First-principles data

MnCu5 [Amm2] was studied in DFT-HSE06 (remark: not the ground state), where its magnetic moment equals 0.72 μB/atom. SrFeBi2O6 [R3] (spins up-up-down) was studied in MS-B86bl, where its magnetic moment equals 0.13 μB/atom. MnCo2Pb [Fm-3m] (+0.75% uniaxial strain along [001]) was studied in DFT-PBEsol, where its magnetic moment equals 1.28 μB/atom. Within MGGAC, SrFeRuO6 [P312] is found to have a magnetic moment of 0.66 μB/atom. Within DFT-r2SCAN, Cd2MnO3 [P-3m1] is found to have a magnetic moment of 0.83 μB/atom. Within DFT-HSE06, V3PO7 [R3m] (spins up-up-down) is found to have a magnetic moment of 0.18 μB/atom. UPt5Al2 [I4/mmm] was studied in DFT-PBEsol, where its magnetic moment equals 0.27 μB/atom. Within DFT-HSE06, LaCoAs2 [P4/nmm] is found to have a magnetic moment of 0.16 μB/atom. Within EV93, BaMnSb2 [P4/nmm] (on the lattice of SrMnSb2) is found to have a magnetic moment of 0.00 μB/atom. Sc5CoGa4 [P4/mmm] (-2% biaxial strain in the (001) plane) was studied in LDA (VWN), where its magnetic moment equals 0.05 μB/atom. Within DFT-PBEsol, MnPtBi2O8 [Cmmm] is found to have a magnetic moment of 0.24 μB/atom. Within OFR2, CrPt5As [P4/mmm] is found to have a magnetic moment of 0.47 μB/atom. LaCoNb2O7Br [P4/mmm] was studied in LAK, where its magnetic moment equals 0.25 μB/atom. Within DFT-HSE06, TlFeCl6 [R-3] (spins up-up-down) is found to have a magnetic moment of 0.21 μB/atom. Within DFT-PBEsol, CoAg2Cu3 [P3m1] is found to have a magnetic moment of 0.27 μB/atom. Pt3Fe2Ni2 [Imm2] (at 15 GPa) was studied in DFT-r2SCAN, where its magnetic moment equals 1.19 μB/atom. SrTi2HfO6 [P-6m2] was studied in DFT-r2SCAN (remark: doubtful: the run may have ended in a false, metastable or unconverged electronic or spin state), where its magnetic moment equals 0.18 μB/atom. Within DFT-r2SCAN, Fe3Pd3Pt2Ni2 [Pm] (+5.4% shear strain between [100] and [010]) is found to have a magnetic moment of 1.24 μB/atom. FeIrPdGa [F-43m] was studied in DFT-PBEsol (remark: doubtful), where its magnetic moment equals 0.86 μB/atom. Within DFT-PBEsol, TbYIn2Al4 [P4/mmm] is found to have a magnetic moment of 0.72 μB/atom. Within DFT-PBEsol, Ba2YFe3O8 [P4/mmm] is found to have a magnetic moment of 0.76 μB/atom. C4H12Br4CuN2 [C2/c] was studied in MS0, where its magnetic moment equals 0.04 μB/atom. Within DFT-PBEsol, HfFe6Ge6 [P6/mmm] (-0.8% biaxial strain in the (10-10) plane) is found to have a magnetic moment of 0.59 μB/atom. Within DFT-PBEsol, Co3GeO4 [I-42m] is found to have a magnetic moment of 0.90 μB/atom. MnCo8Pt2Pd [Amm2] was studied in DFT-r2SCAN, where its magnetic moment equals 1.70 μB/atom. Within BLYP, ScVCr2O6 [R3] (remark: not the ground state) is found to have a magnetic moment of 0.80 μB/atom. Nb3MnFe2 [P4/mmm] was studied in DFT-PBEsol (remark: doubtful), where its magnetic moment equals 0.29 μB/atom. Fe3CoPd2Ni6 [P4mm] (+1.5% biaxial strain in the (110) plane, other dimensions held) was studied in DFT-HSE06, where its magnetic moment equals 1.46 μB/atom. Within DFT-r2SCAN, ScBi3Ru2O9 [C2/m] (at 20 GPa) is found to have a magnetic moment of 0.14 μB/atom. Within DFT-r2SCAN, LaFe2Ga [P63/mmc] (on the lattice of LaFe2Si) is found to have a magnetic moment of 1.02 μB/atom. Within revTPSS, Mn2Pd12BiSb [I4/mmm] (spins alternating (101) planes) is found to have a magnetic moment of 0.00 μB/atom. Within MGGAC, WAgCoCu [F-43m] (remark: doubtful) is found to have a magnetic moment of 0.38 μB/atom.